Calculated properties

Crystal; Symmetry; System; Method; Result
MnFeZrSi2; I-4m2, tetragonal; Mo incorporated on the Zr sublattice, substituted fraction x = 1/5; TM; "DOS within ~0.4 eV of E_F 0.638 states/eV per atom; spin polarization P close to the Fermi level -18.44 %; total magnetic moment per cell 21.34 Bohr magnetons; max. atomic spin moment m_s 2.447 Bohr magnetons"
niobium gallium carbide; R-3m, rhombohedral; Pb incorporated on the Ga sublattice, substituted fraction x = 1/7; vdW-DF3-opt2; DOS within ~0.4 eV of E_F 0.498 states/eV per atom
beta-MoB2; R-3m; -; mBEEF; DOS within ~0.4 eV of E_F 0.286 states/eV per atom
YCu4Ga2; I4/mmm; -; r2SCAN; DOS within ~0.4 eV of E_F 0.311 states/eV per atom
Ti3Sn; Pm-3m, cubic; Pt incorporated on the Ti sublattice, substituted fraction x = 1/24; r²SCAN+rVV10; DOS within ~0.4 eV of E_F 1.345 states/eV per atom
CSi3; Cmme, orthorhombic; -; PBEsol; DOS within ~0.4 eV of E_F 0.169 states/eV per atom
ScRu6P4; P-6m2, hexagonal; -; r²SCAN-L; DOS within ~0.4 eV of E_F 0.479 states/eV per atom
Sr2LaRh4Sb3; P-4m2, tetragonal; neutral Sr vacancy defect, 30-site supercell; HSE06; DOS within ~0.4 eV of E_F 0.495 states/eV per atom
Ba4Cu3O6Se; Im-3m, cubic; neutral interstitial O, 28-site supercell; AM05; DOS within ~0.4 eV of E_F 0.170 states/eV per atom
Mg4Pd2Sn5; P2/m; neutral Sn vacancy (site 2 of 3), 33-atom cell; HSE06; DOS within ~0.4 eV of E_F 0.303 states/eV per atom
La2Ir3ZnGe4; C222, orthorhombic; neutral Ge vacancy defect (site 1 of 3), 30-site supercell; vdW-DF-C09; DOS within ~0.4 eV of E_F 0.526 states/eV per atom
Au; Fm-3m; Hf substituting for Au, 1 in 27; r²SCAN+SOC; DOS within ~0.4 eV of E_F 0.354 states/eV per atom
SrAg2Si2; I4/mmm, tetragonal; -; r2SCAN; DOS within ~0.4 eV of E_F 0.296 states/eV per atom
TaB; Cmcm; -; LDA; DOS within ~0.4 eV of E_F 0.215 states/eV per atom
NbWMo2Si8; I4/mmm, tetragonal; neutral Si vacancy defect (next to 4 Mo, 1 Nb and 5 Si), 24-site supercell; MS2; DOS within ~0.4 eV of E_F 0.369 states/eV per atom
Y2Pt6Si; R-3m; -; HSE06; DOS within ~0.4 eV of E_F 0.256 states/eV per atom
Ir2AlGaO8; Imm2, orthorhombic; -; TM; DOS within ~0.4 eV of E_F 0.347 states/eV per atom
Mg2HfPt3; P-3m1; -; HSE06; DOS within ~0.4 eV of E_F 0.369 states/eV per atom
Sc2SbTe; P4/mmm, tetragonal; P incorporated on the Te sublattice, substituted fraction x = 1/8; HSE12s; DOS within ~0.4 eV of E_F 0.342 states/eV per atom
TaW3S4Se4; Pmm2, orthorhombic; As incorporated on the Se sublattice (next to 3 W), substituted fraction x = 1/8; LDA; DOS within ~0.4 eV of E_F 0.428 states/eV per atom
Ba5InAl5; P-6m2, hexagonal; -; PBEsol; DOS within ~0.4 eV of E_F 0.661 states/eV per atom
Ca5Ag; C2/m, monoclinic; neutral Ca vacancy defect (12-fold site), 36-site supercell; optB88-vdW; DOS within ~0.4 eV of E_F 1.066 states/eV per atom
Hf2RuSi2; P4/mbm, tetragonal; -; PBEsol; DOS within ~0.4 eV of E_F 0.411 states/eV per atom
Ta4CuTe4Se4; I-4m2; -; r2SCAN; DOS within ~0.4 eV of E_F 0.661 states/eV per atom